First-principles data

| Formula | System | Method | Remark | Result |
|---|---|---|---|---|
| SiMe3(OEt) adsorbed on amorphous SiO2 with 4.1 F per nm² | coverage 0.69 per nm², intact | r2SCAN+rVV10 | one small patch, and a learned potential made the glass; the surface is metastable, as it has a lower form | net Bader charge of the adsorbate 0.04 e; ΔE$_{vac}$ on adsorption -0.22 eV |
| HCl on clean NiSi(010) (Pnma setting, b the shortest axis) | coverage 0.89 per nm², intact | r2SCAN+rVV10 | the thin slab distorts; the surface is metastable, as it has a lower form; at best metastable, as a reacted form is lower in r2SCAN+rVV10 | net Bader charge of the adsorbate 0.02 e; adsorption-induced work function change -0.46 eV |
| AlMe2(OiPr) adsorbed on bare Ir(111) | coverage 0.98 per nm², intact | r2SCAN+rVV10 | partly dissociated, with a bond stretched by over 18% | net Bader charge of the adsorbate 0.65 e; adsorption-induced work function change -1.07 eV |
| SiCl$_{2}$OC(CH$_{3}$)(CHC(CH$_{3}$)(O))/CoSi(100) (Co/Si termination) | - | rev-vdW-DF2 | - | net Bader charge of the adsorbate -0.90 e; ΔΦ (after minus before adsorption) at one adsorbate per 1.56 nm² 0.07 eV; top harmonic vibrational frequency of the adsorbed species 3064 cm-1 |
| Ti(CH3CH(CH3)O)4 adsorbed on Si-terminated C54-TiSi2(111) precovered with 8.8 Si per nm² | 1.82 nm² cell | rev-vdW-DF2 | the search may have missed a lower arrangement of the layer | net Bader charge of the adsorbate -0.16 e; work function change upon adsorption, ΔΦ -1.30 eV; top harmonic vibrational frequency of the adsorbed species 3027 cm-1 |
| OH adsorbed on Rh(111) already carrying 9.9 O adatoms per square nanometre | 1.01 nm² cell | rev-vdW-DF2 | the layer rearranges into a higher form than its reference, and a lower one may exist; the search may have missed a lower arrangement of the layer | net Bader charge of the adsorbate -0.35 e; work function change upon adsorption, ΔΦ -0.28 eV; top harmonic vibrational frequency of the adsorbed species 3539 cm-1 |
| CH$_{2}$CHC adsorbate on Mo(321) | - | rev-vdW-DF2 | - | net Bader charge of the adsorbate -1.32 e; ΔΦ (after minus before adsorption) at one adsorbate per 1.11 nm² -0.21 eV; top harmonic vibrational frequency of the adsorbed species 3025 cm-1 |
| SiCl adsorbed on Ru(0001) already carrying 15.7 Si adatoms per square nanometre | 1.02 nm² cell | rev-vdW-DF2 | the layer is metastable | net Bader charge of the adsorbate 0.13 e; work function change upon adsorption, ΔΦ -0.16 eV; top harmonic vibrational frequency of the adsorbed species 565 cm-1 |
| CoCp(CO)2 adsorbed on hydroxylated rutile SnO2(110), with 4.7 terminal OH and 4.7 bridging OH per nm² | coverage 0.78 per nm², intact | r2SCAN+rVV10 | the gap nearly closes, so it's sensitive to the cell and method | net Bader charge of the adsorbate 0.03 e; ΔE$_{vac}$ on adsorption -0.35 eV |
| SiI2N(C(CH3)(NCH(CH3)2))(CH(CH3)2) adsorbed on Ni-terminated δ-Ni2Si(100) (axes b < a < c) | - | rev-vdW-DF2 | - | net Bader charge of the adsorbate 0.01 e; ΔΦ (after minus before adsorption) at one adsorbate per 1.57 nm² -1.01 eV; top harmonic vibrational frequency of the adsorbed species 3097 cm-1 |
| WOCl$_{4}$ adsorbate on NH$_{2}$/NH-terminated β-Si$_{3}$N$_{4}$(0001) (6.0 NH$_{2}$ nm⁻², 6.0 NH nm⁻²) | coverage 0.67 per nm², intact | r2SCAN+rVV10 | the gap nearly closes, so it's sensitive to the cell and method | net Bader charge of the adsorbate -0.27 e; ΔE$_{vac}$ on adsorption 1.16 eV |
| CH$_{3}$CNCH$_{3}$/RhSi(011) (MnP-type, Si-terminated, axes b < a < c) | - | rev-vdW-DF2 | - | net Bader charge of the adsorbate -0.47 e; ΔΦ (after minus before adsorption) at one adsorbate per 1.58 nm² -0.69 eV; top harmonic vibrational frequency of the adsorbed species 3036 cm-1 |
| CH$_{3}$CCH$_{2}$ adsorbate on W(110) | - | rev-vdW-DF2 | - | net Bader charge of the adsorbate -1.03 e; ΔΦ (after minus before adsorption) at one adsorbate per 1.14 nm² -0.55 eV; top harmonic vibrational frequency of the adsorbed species 2991 cm-1 |
| Ti(HCl)Cp(NH)Cl adsorbed on N/Ti-terminated TiN(100) | - | rev-vdW-DF2 | some starts fell apart, so it may be short-lived | net Bader charge of the adsorbate -0.25 e; ΔΦ (after minus before adsorption) at one adsorbate per 1.07 nm² 1.04 eV; top harmonic vibrational frequency of the adsorbed species 3445 cm-1 |
| OH adsorbed on Al-terminated RuAl(100) | - | rev-vdW-DF2 | - | net Bader charge of the adsorbate -0.94 e; ΔΦ (after minus before adsorption) at one adsorbate per 1.07 nm² -0.01 eV; top harmonic vibrational frequency of the adsorbed species 3592 cm-1 |
| iPrOH adsorbed on bare monoclinic WO3(001) | coverage 0.92 per nm², intact | r2SCAN+rVV10 | distant slab atoms move, so it may depend on the cell's size | net Bader charge of the adsorbate 0.09 e; ΔE$_{vac}$ on adsorption -0.83 eV |
| (3-dimethylaminopropyl)dimethylindium adsorbed on hydroxylated α-Al2O3(0001), with 15.3 bridging OH per nm² | coverage 0.73 per nm², intact | r2SCAN+rVV10 | - | net Bader charge of the adsorbate 0.01 e; ΔE$_{vac}$ on adsorption -0.36 eV |
| OH adsorbed on bare Cu(100) | coverage 0.99 per nm², intact | r2SCAN+rVV10 | - | net Bader charge of the adsorbate -0.63 e; adsorption-induced work function change -0.39 eV; absolute Hirshfeld spin moment of the adsorbate 0.00 μB |
| trimethylaluminium on clean Ag(111) | coverage 0.87 per nm², intact | r2SCAN+rVV10 | - | net Bader charge of the adsorbate -0.02 e; adsorption-induced work function change -0.08 eV |
| CoCp(CO)2 adsorbed on bare monoclinic HfO2(-111) | coverage 0.76 per nm², intact | r2SCAN+rVV10 | - | net Bader charge of the adsorbate -0.10 e; ΔE$_{vac}$ on adsorption -0.28 eV |
| atomic O adsorbed on hydroxylated MgO(111), with 13.1 bridging OH per nm² | coverage 1.09 per nm² | r2SCAN+rVV10 | at best metastable, as a reacted form is lower in r2SCAN+rVV10 | net Bader charge of the adsorbate -0.59 e; ΔE$_{vac}$ on adsorption 1.47 eV; absolute Hirshfeld spin moment of the adsorbate 0.00 μB |
| Si-terminated HfSi(210) (lattice constants b < c < a) with adsorbed SiCl$_{3}$ | - | rev-vdW-DF2 | - | net Bader charge of the adsorbate -0.83 e; ΔΦ (after minus before adsorption) at one adsorbate per 1.07 nm² 0.52 eV; top harmonic vibrational frequency of the adsorbed species 494 cm-1 |
| SiHMe3 adsorbed on Si(100)-(2×1), with one Cl on each dimer atom | coverage 0.85 per nm², intact | r2SCAN+rVV10 | - | net Bader charge of the adsorbate 0.00 e; ΔE$_{vac}$ on adsorption 0.16 eV |
| AlCl3 adsorbed on H-terminated Ge(111), with one H on each top Ge atom | intact molecule, surface coverage 0.80 nm^-2 | r2SCAN+rVV10 | - | net Bader charge of the adsorbate -0.03 e; ΔE$_{vac}$ on adsorption 0.82 eV |